Computed values

Within r²SCAN on r²SCAN+rVV10 geometries, a Ti atom (in C2H7O3Ti; bonded to 3 O, and to 2 O of the surface) of the adsorbed product of the step O-Ti(OMe)3* + H2O → O-Ti(OH)(OMe)2* + MeOH (earlier: Ti(OMe)4 monomer binds at O-H and loses OMe as MeOH) on surface-hydroxylated anatase TiO2(001) (4.7 OH_t/nm²) (coverage 0.78 × 10¹⁴ cm⁻²) (remark: the real surface's full reconstruction is left out; the product may have lower forms) is found to have a Bader charge of Ti (ground state) of 2.28 e, a Bader charge of Ti (with the core hole, counting its charge) of 2.08 e and an adsorbate's gain of Bader electrons with the core hole (which overstates the charge transfer) of 0.52. A surface Ti atom (bonded to 8 Si, and to Cl of the adsorbate; 0.1 Å above the adsorbate-free surface's top heavy atom) beside reacted SiH3Cl (split into SiH3 (on Si and Ti) and Cl (on Ti)) on TiSi2(001) (Strukturbericht C54, clean surface) (coverage 0.64 × 10¹⁴ cm⁻²) was studied in r²SCAN on r²SCAN+rVV10 geometries (remark: the thin slab distorts; the surface is metastable, as it has a lower form; other products may be lower), where its Bader charge of Ti (ground state) equals 1.37 e and its Bader charge of Ti (with the core hole, counting its charge) equals 0.97 e. A surface Ti atom (bonded to H and 9 Ti, and to O of the adsorbate; level with the adsorbate-free surface's top heavy atom) beside reacted MeOH (split into CH3O (on Ti) and H (on Ti)) on bare Ti(0001) slab (coverage 0.84 × 10¹⁴ cm⁻²) was studied in r²SCAN on r²SCAN+rVV10 geometries (remark: other products may be lower), where its Bader charge of Ti (ground state) equals 0.56 e and its Bader charge of Ti (with the core hole, counting its charge) equals -0.15 e. The Ti interstitial in ZrC (space group Fm-3m) was studied in r2SCAN meta-GGA, where its Bader charge of Ti equals 1.27 e, its magnetic moment of Ti equals 0 μB, its relaxation volume equals 21.1 Å³, its shortest Ti-C distance equals 2.01 Å and its shortest Ti-Zr distance equals 2.43 Å. Within r2SCAN meta-GGA, a defect pair of C-site Cl and Si-site Ti in 4H-SiC (space group P6_3mc) (4H polytype, charge +3, on the C site with 4 Si at 1.89 Å and the Si site with 4 C at 1.88 to 1.89 Å, atom: Ti with 4 C at 1.96 to 2.18 Å, 1 Cl at 2.53 Å and 3 Si at 2.59 Å, part of the defect) is found to have a Bader charge of Ti (ground state) of 1.71 e. A Ti atom (bonded to 1 N at 2.08 Å, 1 O at 2.47 Å and 4 Al at 2.73 to 3.03 Å; bonded to the added N; in the electrode's outer plane) at N on C's site (2.1 Å into the electrode from the electrode's outer plane) in a stack of (001)-oriented monoclinic HfO2 between (001)-oriented Ti3AlC electrodes was studied in r2SCAN meta-GGA (remark: one small model of the interface; the stack's own moments are left out), where its Bader charge of Ti (ground state) equals 1.01 e. Within r²SCAN on r²SCAN+rVV10 geometries, a Ti atom (in C6H18N3Ti; bonded to 3 N, and to Ge of the surface) of the adsorbed product of the step Ge-H* + Ti(NMe2)4 → Ge-Ti(NMe2)3* + HNMe2 on Ge(100)-(2×1) with two H atoms per dimer, one at each end (coverage 0.78 × 10¹⁴ cm⁻²) (remark: the product may have lower forms; less sure, as electrons probably drifted into a level that the hole pulls down) is found to have a Bader charge of Ti (with the core hole, counting its charge) of 1.54 e and an adsorbate's gain of Bader electrons with the core hole (which overstates the charge transfer) of 0.49. A defect pair of Si-site B and Si-site Ti in β-Si3N4 (space group P6_3/m) (charge -1, atom: Ti with 5 N at 1.85 to 2.77 Å, part of the defect) was studied in r2SCAN meta-GGA, where its Bader charge of Ti (ground state) equals 2.04 e. Within r2SCAN meta-GGA, an additional titanium atom in the amorphous Zr41Si11N48 matrix (relaxed from the largest voids, site-averaged) (remark: a learned potential made the glass) is found to have a Bader charge of Ti (at rest) of 1.54 e, a Bader volume of Ti (at rest) of 10.5 Å³, a magnetic moment of Ti (at rest) of 0.1 μB and a distance from Ti to its nearest atom (at rest) of 1.97 Å. an additional titanium atom in the amorphous LaAlO3 matrix (for q = +2, averaged over cells with only the lowest-energy site of each counted) was studied in r2SCAN meta-GGA (remark: a learned potential made the glass), where its Bader charge of Ti equals 1.54 e and its net spin moment equals 1 μB. Within r²SCAN on r²SCAN+rVV10 geometries, a Ti atom (bonded to 4 O, and to Cu of the surface) of intact adsorbed Ti(OMe)4 on bare Cu(111) (coverage 1.14 per nm²) is found to have a Bader charge of Ti (ground state) of 2.19 e, a Bader charge of Ti (with the core hole, counting its charge) of 1.84 e and an adsorbate's gain of Bader electrons with the core hole (which overstates the charge transfer) of 1.06.